First-principles data

Within DFT (r2SCAN), Zr3TaC4 in Pm-3m, No. 221 is found to have a bulk modulus of 257 GPa.

BaWN3 in P2_1/c, No. 14 was studied in DFT (r2SCAN), where its bulk modulus equals 66 GPa.

Within DFT (r2SCAN), Hf3Al4C6 in R-3m, No. 166 is found to have a shear modulus of 151 GPa and a Young's modulus of 363 GPa.

MnPt2Se6 in P-31m, No. 162 was studied in hybrid DFT (HSE06), where its calculated least direct gap equals 0.45 eV and its calculated band gap with spin-orbit coupling equals 0.42 eV.

SrMn3Al9 in C2/m, No. 12 was studied in DFT (r2SCAN), where its calculated band gap equals 0.00 eV.

Cu2BeSiTe4 in I-42m, No. 121 was studied in r²SCAN+rVV10, where its volume equals 24.8 Å³/atom.

Mg2Mn(PO4)2 in P2_1/c, No. 14 was studied in r²SCAN+U, where its bulk modulus equals 76 GPa.

tetragonal garnet calcium metagermanate was studied in Boltzmann equation in r²SCAN, where its share of the lattice thermal conductivity that is tunnelling between modes at 300 K by the Boltzmann equation in r2SCAN equals 17.42 % and its mean width of the phonons, as a share of their frequency, in r2SCAN at 300 K equals 1.4 %.